DFT results

[TASK] Mg2Co2Ge (P4/mbm, no. 127) (remark: doubtful): magnetic moment = 0.01 μB/atom
[DFT-r2SCAN] D019 WIr3: density of states N(E) averaged over approximately E_F ± 0.2 eV = 0.516 states/eV per atom
[DFT-r2SCAN] RuPt2AgIr4 (R-3m): magnetic moment = 0.57 μB/atom
[HSE06+D3(BJ)] As3SeS2Cl3 (P1, no. 1), P1 order with 53% unlike pairs (remark: doubtful: it includes the strain energy of another functional's geometry): total-energy difference E − E(ordered R3) = -10.76 meV/atom
[DFT-HSE06] In3Al3As4Bi2 (Cm, no. 8): computed electronic band gap = 0.00 eV
[PET-OMat-S (machine-learned potential)] InGaPAs (Cm, no. 8): atomic volume = 25.1 Å3/atom
[WC] In2Al3NSb4 (R3m, no. 160): density of states N(E) averaged over approximately E_F ± 0.2 eV = 0.159 states/eV per atom
[r2SCAN+rVV10] PdPtGe2S6 (Cm, no. 8), on the lattice of PdPtSi2S6: computed lowest direct bandgap = 1.496 eV
[PET-OMat-S (machine-learned potential)] Co2ZrSi2 (I4/mmm, no. 139): formation energy from the elements = -0.80 eV atom⁻¹
[DFT-r2SCAN] Hf4Ru3Zn (P4/mmm, no. 123), at 2 GPa: volume strain ε_V = -1.081 %
[rSCAN] TiWAlC (P-3m1, no. 164): density of states N(E) averaged over approximately E_F ± 0.2 eV = 0.316 states/eV per atom
[DFT-PBEsol] Ba2Pt4GeSb3 (P-4m2, no. 115), +2.4% biaxial strain in the (110) plane (remark: doubtful): density of states N(E) averaged over approximately E_F ± 0.2 eV = 0.589 states/eV per atom
[r2SCAN+D3(BJ)] C8H20AsLiO4 (C2/c, no. 15), at 9 GPa (remark: without LO-TO splitting): highest phonon wavenumber at q = 0 (without LO–TO splitting) = 3208 cm-1
[SOGGA11] HfMnAuRh (F-43m, no. 216): density of states N(E) averaged over approximately E_F ± 0.2 eV = 0.674 states/eV per atom, ⟨v_F⟩ = 5.403 10⁵ m/s, spin polarisation of the electronic states near the Fermi level = -20.78 %, largest atomic spin magnetic moment = 3.907 Bohr magnetons
[BEEF-vdW] RuRh (Pmma, no. 51): atomic volume = 14.1 Å3/atom
[RPA@PBEsol] FeCo2Sn (P4/mmm) (remark: doubtful: it includes the strain energy of another functional's geometry): formation energy from the elements = 0.02 eV atom⁻¹
[DFT-HSE06] GdNi2P2 (I4/mmm, no. 139): computed electronic band gap = 0.00 eV
[MVS] zircon gadolinium orthovanadate, -2.4% uniaxial strain along [001]: largest atomic spin magnetic moment = 6.743 Bohr magnetons
[DFT-PBEsol] SiPd2 (I4/mmm, no. 139) (remark: doubtful): ⟨v_F⟩ = 7.907 10⁵ m/s
[PBEsol+DMFT] RhNi4 (I4/mmm, no. 139): maximum PM-phase persistent d-shell moment = 0.332 Bohr magnetons, largest equal-time local magnetic moment of any d shell = 1.268 Bohr magnetons, QP mass enhancement = 2.054
[PET-MAD-S 1.6 (machine-learned potential)] Na6H4ClF (C2/m, no. 12): B_0 = 23 GPa
[rMS-RPBEl] Sn3CuAg2 (R-3c, no. 167): density of states N(E) averaged over approximately E_F ± 0.4 eV = 0.364 states/eV per atom
[rVV10] C2H6Cl5SeTa (Cmc2_1, no. 36), -1% biaxial strain in the (001) plane: atomic volume = 16.8 Å3/atom
[DFT-r2SCAN] Ag3Mn3VS8 (R-3m, no. 166): C44 = 0.47 GPa, largest atomic spin magnetic moment = 3.873 Bohr magnetons
[DFT-r2SCAN] Y2HfIr3 (P4/mmm, no. 123): atomic volume = 19.1 Å3/atom
[DFT (LDA)] Cu2TlSe2 (I4/mmm, no. 139): density of states N(E) averaged over approximately E_F ± 0.2 eV = 0.462 states/eV per atom
[SevenNet-l3i5 (machine-learned potential)] V3W2 (R-3m, no. 166): B_0 = 226 GPa
[DFT-PBEsol] Zr4Mg (C2/m): density of states N(E) averaged over approximately E_F ± 0.2 eV = 1.135 states/eV per atom
[PBEsol+DMFT] Sc4CuO7 (C2/m, no. 12): computed electronic band gap = 1.04 eV
[DFT (LDA)] Cd3Zn4Te7 (Cm, no. 8) (remark: doubtful: it includes the strain energy of another functional's geometry): formation energy from the elements = -0.35 eV atom⁻¹
[SevenNet-0 (machine-learned potential)] Zr2TlN (P63/mmc): B_0 = 121 GPa
[DFT-r2SCAN] GeSeTe, 2D sheet, -1% biaxial strain in its plane (remark: doubtful): WF = 5.26 eV